Within r²SCAN, In on Al's site in α-Al2O3 in R-3c (net spin 1 μB at charge -1 and 0 μB at charge -2) (remark: one charge is never the lowest (negative U)) is found to have a configuration coordinate displacement ΔQ for the -1/-2 transition of 2.45 amu^½ Å and a largest atom displacement on changing charge state, -1/-2 of 0.19 Å. Within HISS, the complex formed by substitutional silicon on the hafnium site and a vacant oxygen site (Si_Hf–Va_O) in monoclinic HfO2 (oxygen site having 3 hafnium neighbours, mean distance 2.08 Å, excess of spin-up over spin-down worth 1 μB at charge -1 and 0 μB at charge -2) is found to have a configuration coordinate displacement ΔQ for the -1/-2 transition of 2.45 amu^½ Å and a largest atom displacement on changing charge state, -1/-2 of 0.13 Å. Within DD-r2SCAN, the complex formed by substitutional lithium on the gallium site and a fluorine interstitial (Li_Ga–F_i) in wurtzite GaN in P63mc (spin-polarized, total moment 0 μB at charge state +1 and 1 μB at charge state 0) (remark: the same atoms are lower as another defect; the spin is unsure; may be a broken-symmetry spin state) is found to have a configuration coordinate displacement ΔQ for the +1/0 transition of 2.80 amu^½ Å and a largest atom displacement on changing charge state, +1/0 of 0.43 Å. Substitutional gold on the silicon site (Au_Si) in 3C-SiC (spin-polarized, total moment 1 μB at charge state +2 and 2 μB at charge state +1) was studied in DD-r2SCAN, where its configuration coordinate displacement ΔQ for the +2/+1 transition equals 0.66 amu^½ Å and its largest atom displacement on changing charge state, +2/+1 equals 0.05 Å.